DFT results

crystal & space group & system & functional & remark & result \\
\hline
Ca$_2$Ga$_3$Al(010) slab & Cm & t$_{film}$ = 4.5 Å & HSEsol & doubtful: it includes the strain energy of another functional's geometry & surface formation energy 1.03 J/m² \\
NbRu$_2$RhAl$_2$ & P4mm & - & HSE06 hybrid DFT & - & mean density of states in a window of roughly ±0.2 eV centred on E$_F$ 0.339 states/eV per atom \\
MgLaIrGe$_2$ & - & slab cut parallel to the (100) plane, ~12 Å thick & r2SCAN meta-GGA & - & WF 3.66 eV \\
TiNb2 & I4/mmm & (100) surface, 11.4 Å film & HSE06 hybrid DFT & doubtful: it includes the strain energy of another functional's geometry & surface formation energy 2.01 J/m² \\
Zr$_4$RhCu$_3$ & R$\bar{3}$m & - & HSE06 hybrid DFT & - & mean density of states in a window of roughly ±0.4 eV centred on E$_F$ 0.654 states/eV per atom \\
Mo$_2$Al(10$\bar{1}$1) slab & P$\bar{3}$m1 & t$_{film}$ = 8.8 Å & v2-sregTM & - & calculated VBM–CBM gap 0.00 eV \\
Cu$_2$Al & - & slab cut parallel to the (001) plane, ~8 Å thick ({0001} of the parent hexagonal lattice), outermost Al replaced by Sn & r2SCAN meta-GGA & - & calculated VBM–CBM gap 0.00 eV \\
Ba$_4$CaAg(110) slab & P4/mmm & t$_{film}$ = 8.7 Å & DFT (PBEsol) & - & surface formation energy 0.40 J/m² \\